| formula | space group | case | theory | remark | result |
|---|---|---|---|---|---|
| TaSn | P63/mmc | - | GGA-PBE | - | density of states within about 0.2 eV of the Fermi energy 1.015 states/eV per atom |
| Na-Ag compound NaAg2 | Fd-3m, no. 227 | under 2.5 GPa pressure | GGA-PBE | - | density of states within about 0.2 eV of the Fermi energy 0.264 states/eV per atom |
| hafnium zirconium titanium nitride HfZrTiN3 | Imm2, no. 44 | uniaxial [100] strain of +1.6% | GGA-PBEsol | - | density of states within about 0.2 eV of the Fermi energy 0.383 states/eV per atom; strain energy Es 3.333 meV/atom; uniaxial normal stress (compression negative) 6.143 GPa |
| SnGe | I-4m2 | +1.2% uniaxial strain along [110] | GGA-PBEsol | - | density of states within about 0.2 eV of the Fermi energy 0.434 states/eV per atom; mean carrier speed at the Fermi energy 12.60 10⁵ m/s; uniaxial normal stress (compression negative) 1.292 GPa |
| Au-Cu-Sn compound AuCu3Sn4 | P2/m, no. 10 | - | GGA-PBEsol | - | density of states within about 0.2 eV of the Fermi energy 0.321 states/eV per atom |
| strontium zirconium niobium oxide Sr2ZrNbO6 | P4/mmm, no. 123 | under 4 GPa pressure | GGA-PBE | - | density of states within about 0.2 eV of the Fermi energy 0.221 states/eV per atom |
| Ti-Ta-Co compound TiTaCo6 | P4/mmm, no. 123 | uniaxial [100] strain of +2% | GGA-PBEsol | - | density of states within about 0.2 eV of the Fermi energy 1.150 states/eV per atom; strain energy Es 3.346 meV/atom; uniaxial normal stress (compression negative) 4.657 GPa |
| La-Ni-Sn compound LaNi2Sn2 | I4/mmm, no. 139 | - | r2SCAN+rVV10 | - | density of states within about 0.2 eV of the Fermi energy 0.739 states/eV per atom |
| Zn3As2 (trizinc diarsenide) | Pn-3m, no. 224 | - | RPBE | doubtful | density of states within about 0.2 eV of the Fermi energy 0.135 states/eV per atom |
| CoNiSi2 | Pmn21 | - | GGA-PBEsol | - | density of states within about 0.2 eV of the Fermi energy 0.329 states/eV per atom |
| BaPd2PSb | P4mm, no. 99 | - | GGA-PBE | doubtful | density of states within about 0.2 eV of the Fermi energy 0.393 states/eV per atom |
| Hf2VWMn4 | R-3m | on the lattice of Ti2VWMn4 | r2SCAN meta-GGA | - | density of states within about 0.2 eV of the Fermi energy 0.508 states/eV per atom |